First-principles data

We ran DFT (r2SCAN) on AgNa2KO2 in I4mm and found that its electron effective mass is 0.71 m_e. When Mg4Cd3O7 in Imm2 is calculated with DFT (PBEsol), the electron effective mass is 0.24 m_e. We ran mBJ on Ta2O5 in Pmm2 and found that its electron effective mass is 0.71 m_e. When m-ZrO2 (biaxially strained by -2.25% in the (010) plane) is calculated with DFT-LDA, the electron effective mass is 1.20 m_e. We ran optB88-vdW on ordered W0.5Mo0.5Te2 in P-6m2 (biaxially strained by -2.25% in the (0001) plane) and found that its electron effective mass is 0.42 m_e. We ran DFT (r2SCAN) on ZnInSiN3 in Cc and found that its electron effective mass is 0.25 m_e. We ran rev-vdW-DF2 on Sn3MgO4 in P4mm and found that its electron effective mass is 0.49 m_e. We ran DFT (r2SCAN) on LiNa5S6 in Amm2 and found that its electron effective mass is 0.38 m_e. We ran mBJ on TiSnPb2O6 in Imm2 and found that its electron effective mass is 0.51 m_e. We ran MS2 on monoclinic LaTaO4 in P21/c (+1% uniaxial strain along [010]) (remark: doubtful) and found that its electron effective mass is 0.94 m_e. When Y4O4SeTe in C2/m is calculated with LAK, the electron effective mass is 2.40 m_e. We ran DFT (PBEsol) on ordered AlP0.5Sb0.5 in P3m1 (uniaxially strained by -0.5% along [11-20]) (remark: doubtful: the gap is so narrow that the bands may be inverted) and found that its electron effective mass is 0.16 m_e. We ran DFT (PBE) on GaInO3 in Cm (under biaxial strain of +3% in the (100) plane, other dimensions fixed) and found that its electron effective mass is 0.14 m_e. When AgAlTe2 in I-42d (+2.25% biaxial strain in the (001) plane, other dimensions held) is calculated with DFT-LDA, the electron effective mass is 0.08 m_e. When Zn3As2O8 in C2/c is calculated with vdW-DF2, the electron effective mass is 0.34 m_e. When InSc2Y3N6 in P3m1 is calculated with RPBE, the electron effective mass is 0.33 m_e. When monoclinic GaAlO3 in C2/m (-3% biaxial strain in the (001) plane, other dimensions held) is calculated with vdW-DF2, the electron effective mass is 0.35 m_e. When ordered CdSe0.5Te0.5 in P-4m2 is calculated with DFT (PBE), the electron effective mass is 0.04 m_e. We ran DFT-LDA on B3PSb2 in P3m1 and found that its electron effective mass is 0.34 m_e. We ran GLLB-SC on CuGaI4 in I-4 (+1.5% biaxial strain in the (001) plane) and found that its electron effective mass is 0.81 m_e. We ran DFT (r2SCAN) on SnCdO3 in C2/m (under biaxial strain of -3% in the (001) plane, other dimensions fixed) and found that its electron effective mass is 0.22 m_e. When ZnSe in R3m is calculated with DFT-LDA, the electron effective mass is 0.09 m_e. As measured, ZnSe (phase not stated) has an electron mass of 0.17 m_e (300 K, zincblende and wurtzite not distinguished). When ordered Hf0.5Zr0.25Ti0.25O2 in Cm is calculated with DFT (PBEsol), the electron effective mass is 0.98 m_e. When CaMgNF in I-4m2 is calculated with mBJ, the electron effective mass is 0.41 m_e.